Compound, Space group, System, Functional, Remark, Surface energy [J/m2]
K2TlBr3, Immm, "(001) surface, 7.0 Å film", DFT-HSE06, -, 0.2
(11-20) CdIn4Sb4S surface, No. 160, 9.1 Å slab, DFT (LDA), doubtful: it includes the strain energy of another functional's geometry, 0.4
LiAuH2, R-3m, "(11-20) surface, 14.1 Å film", DFT-r2SCAN, -, 0.4
(110) ScHfCu surface, No. 107, 4.4 Å slab, PET-MAD-S 1.6 (machine-learned potential), -, 1.5
(110) WRu3CoSi5 surface, No. 99, 4.1 Å slab, HISS, doubtful: it includes the strain energy of another functional's geometry, 1.7
MgCdS2, Cm, "(010) surface, 10.2 Å film", DFT-r2SCAN, -, 0.6
(100) ZrNiSi2 surface, No. 63, 9.2 Å slab, MACE-MPA-0 (machine-learned potential), -, 1.7
(010) Zr8CN2 surface, No. 12, 7.7 Å slab, PET-OMAD-S (machine-learned potential), -, 1.8
HfAu5, Cmmm, "(010) surface, 12.0 Å film", HISS, doubtful: it includes the strain energy of another functional's geometry, 1.1
(100) CaBe2Ge2-type ThCo2P2 surface, -, 8.0 Å slab, PET-OMat-S (machine-learned potential), -, 1.3
Co2Pt2Ni3, C2/m, "(100) surface, 4.0 Å film", HSE12s, doubtful: it includes the strain energy of another functional's geometry, 1.5
(010) Co2Pt6Ni surface, No. 69, 16.8 Å slab, BEEF-vdW, doubtful: it includes the strain energy of another functional's geometry, 1.6
Sn5GeSe6, C2/m, "(010) surface, 18.7 Å film", BEEF-vdW, doubtful: it includes the strain energy of another functional's geometry, 0.3
(11-20) Mg4IrPdIn2 surface, No. 187, 6.9 Å slab, MACE-MPA-0 (machine-learned potential), -, 0.8
La2Si2O7, C2/m, "(110) surface, 5.7 Å film", r²SCAN+D4, -, 1.1
(11-20) RbMgSbBr6 surface, No. 149, 10.6 Å slab, PBEsol+D3, doubtful: it includes the strain energy of another functional's geometry, 0.3
(010) Pb2Sn2SeTe3 surface, No. 12, 11.1 Å slab, DFT-HSE06, doubtful: it includes the strain energy of another functional's geometry, 0.3
Ga2AlSb3, Cmc21, "(100) surface, 19.4 Å film", DFT-r2SCAN, -, 0.5
(100) Pd2Te2SeS surface, No. 4, 6.1 Å slab, DFT-PBEsol, -, 0.3
NaMg2InSe4, I-42m, "(100) surface, 12.5 Å film", HISS, doubtful: it includes the strain energy of another functional's geometry, 0.6
NiSb2O6, P42/mnm, "(100) surface, 7.0 Å film", HISS, doubtful: it includes the strain energy of another functional's geometry, 1.5
(101) NbSiSb surface, No. 129, 9.9 Å slab, r²SCAN+SOC, doubtful: it includes the strain energy of another functional's geometry, 1.7
(010) YWN3 surface, No. 40, 14.5 Å slab, PET-OMat-S+D3(BJ) (machine-learned potential), -, 1.3
CuGe2P3, Imm2, "(100) surface, 7.6 Å film", DFT-r2SCAN, -, 0.9